DFT (PBEsol) gives the (110) GaAuLi2 surface (space group F-43m, #216) (t_film = 8.7 Å) a surface energy γ of 0.91 J m-2.

PBE+D3 predicts that In2Al2P3As (space group Amm2, #38) (remark: doubtful: it includes the strain energy of another functional's geometry) has a ΔE_mix vs. Amm2 In4P3As and Amm2 Al4P3As of 12.39 meV/atom.

DFT (PBE) gives the (11-20) AlBN2 surface (space group R3m, #160) (t_film = 5.7 Å) a computed band-gap energy of 2.39 eV.

DFT (PBEsol) gives Al2InN3 (space group Cmc21, #36) a computed band-gap energy of 2.25 eV.

Experiment gives the (111) surface of SrF2 (Fm-3m) a surface energy of 0.42 J/m² (single crystal, (111) face, cleavage). DFT (PBEsol) predicts that the (111) surface of cubic SrF2 (space group Fm-3m) (10.0 Å film) has a surface energy γ of 0.38 J m-2.

PW91 predicts that the (110) surface of CoN (space group F-43m) (7.5 Å film) has a vacuum work function of 5.23 eV.

RPBE+D3 predicts that In2AsSb (space group P3m1, #156) has a V/N of 32.7 Å³ per atom.

Measurements on bulk SiC (3C, F-43m) find a smallest direct gap of 6.0 eV (298 K). DFT (PBE) predicts that the (10-10) 4H-SiC surface (space group P63mc, #186) (8.0 Å thick hydrogen-passivated film) has a computed minimum direct band gap of 3.039 eV.

DFT (PBE) gives VTaSe4 (space group Cmmm) an enthalpy of formation of -0.59 eV per atom.

DFT (PBE) gives a sheet of Sn2Si2S2Te5Se (remark: doubtful: it includes the strain energy of another functional's geometry) a mixing enthalpy ΔH_mix with respect to SnSiSSe3 and SnSiSTe3 in the same 2D structure of 2.858 meV/atom.

PET-OMat-S (machine-learned potential) gives a neutral niobium monovacancy (site 4 of 4) in Nb2TaP3 (space group Cm, #8) (36-atom supercell, referenced to the pure elements) an E_f of 3.65 eV.

RPBE gives a neutral hafnium monovacancy in a sheet of HfS2 (36-atom simulation cell) (remark: doubtful: the moment doesn't fit the electron count, so bands are partly filled on this k-mesh) a computed largest spacing between adjacent energy levels near the Fermi level of 1.322 eV and a computed HOMO-LUMO energy gap ΔEHL of 0.000 eV.

SevenNet-l3i5 (machine-learned potential) gives the neutral lithium interstitial in cotunnite-type SrH2 (in the hydrogen-rich limit, using a cell of 24 atoms) an E_f of 0.69 eV.

Measurements on NaCl (Fm-3m) find a static permittivity of 5.9 (halite, 100 Hz to 10 MHz). DFT (PBEsol) predicts that rock-salt NaCl (space group Fm-3m, #225) has an ε(0) of 5.8.

rev-vdW-DF2 gives the (010) MoW2Ge3Si3 surface (space group Cm, #8) (t_film = 9.3 Å) a N(E) within ~0.2 eV of EF of 0.616 states/eV per atom.

DFT (PBEsol) gives the (11-20) surface of CSi3 (space group P3m1) (8.4 Å film) an electron affinity of 4.58 eV.